[r²SCAN+rVV10//rev-vdW-DF2] the reaction Ru(hfac)2(CO)2* → Ru(hfac)2(CO)* + CO* on Ru(0001) precovered with 5.0 H per nm², 1.59 nm² cell, hfac: hexafluoroacetylacetonate (remark: the same calculation in rev-vdW-DF2 missed its lab check on clean surfaces' barriers; the search may have missed a lower arrangement of the layer): energy barrier for the surface reaction from the adsorbed initial state = 0.38 eV, change in apparent activation energy relative to the clean surface, both measured from the gas phase = 0.19 eV
[r²SCAN+rVV10//rev-vdW-DF2] the reaction cyclo[CH2CH2CH2CH2CH]* → cyclo[CH2CH2CH2CHCH]* + H* on Al-terminated NiAl(100) (remark: the same calculation in rev-vdW-DF2 missed its lab check): energy barrier for the surface reaction from the adsorbed initial state = 0.99 eV
[rev-vdW-DF2] the reaction HCOOH* → CHOH* + O* on Mo(110) precovered with 2.3 (Cp) per nm², 1.75 nm² cell (remark: this method missed its lab check on clean surfaces' barriers; the barrier may be too high, as the path starts above the reactants' lowest state): energy barrier for the surface reaction from the adsorbed initial state = 0.49 eV
[optB88-vdW//rev-vdW-DF2] Rh(CH3)(CO)2* → Rh(CO)2* + CH3* on Rh(100) (remark: the same calculation in rev-vdW-DF2 missed its lab check): energy barrier for the surface reaction from the adsorbed initial state = 0.03 eV
[optB88-vdW//rev-vdW-DF2] bond-breaking step CH3CH(CH3)OH* → CH3CH(CH3)O* + hydrogen adatom on iridium (111) with a preadsorbed CH2CHCH2 density of 2.9 nm⁻², 1.03 nm² of surface per periodic cell (remark: the same calculation in rev-vdW-DF2 missed its lab check on clean surfaces' barriers; the layer rearranges into a higher form than its reference, and a lower one may exist): energy barrier for the surface reaction from the adsorbed initial state = 0.56 eV
[optB88-vdW//rev-vdW-DF2] reaction Co(acac)2* → Co(CH3C(O)CHC(CH2)O)(acac)* + H* on Co/Si-terminated CoSi(100) precovered with 5.1 CH3 per nm², 1.56 nm² cell, acac: acetylacetonate (remark: the same calculation in rev-vdW-DF2 missed its lab check on clean surfaces' barriers): energy barrier for the surface reaction from the adsorbed initial state = 0.88 eV
[r²SCAN+rVV10//rev-vdW-DF2] the reaction Co(tmeda)* → Co(CH3N(CH2)CH2CH2N(CH3)CH3)* + H* on Co/Si-terminated CoSi2(110), tmeda: tetramethylethylenediamine (remark: the same calculation in rev-vdW-DF2 missed its lab check): energy barrier for the surface reaction from the adsorbed initial state = 1.22 eV
[r²SCAN+rVV10//rev-vdW-DF2] fragmentation of adsorbed CH3N(CH)CH2CH2N(CH3)CH3 into CH3N(CH3)CH2CH2NCH3 and CH adspecies on Al-terminated Ni2Al3(10-11) (remark: the same calculation in rev-vdW-DF2 missed its lab check): energy barrier for the surface reaction from the adsorbed initial state = 0.73 eV